Calculated properties

Crystal & Symmetry & System & Functional & Result \\
\hline
NaV$_{2}$O$_{5}$ & Pmmn & - & r²SCAN+U & formation energy -2.4 eV/atom \\
RbNdS$_{2}$ & R$\bar{3}$m & (10$\bar{1}$7) slab & r²SCAN+rVV10 & surface energy 0.6 J/m2 \\
Fe$_{2}$GaO$_{6}$ & P321 & - & DFT (r2SCAN) & volume 9 Å³/atom \\
Ca2CoMoO6 & C2/m & - & r²SCAN+U & volume 12 Å³/atom \\
Ti$_{3}$TaN$_{2}$ & Cmcm & - & DFT (r2SCAN) & magnetic moment 0.0 μB/atom \\
Sb$_{2}$TeCl & R$\bar{3}$m & - & r²SCAN+rVV10 & formation energy -0.4 eV/atom \\
Cd$_{4}$ZnTe$_{5}$ & I$\bar{4}$ & - & r²SCAN+rVV10 & binding energy of a hydrogen-like donor 12.1 meV; orbital radius of a hydrogen-like donor 56.5 Å; static permittivity that screens a point charge 10.5 \\
Ti$_{2}$SiC MAX phase & - & isolated Cd solute atom & DFT (r2SCAN) & heat of solution of Cd 0.94 eV; heat of solution of Cd at saturation 0.94 eV; change of volume by one atom of Cd 8.4 Å³ \\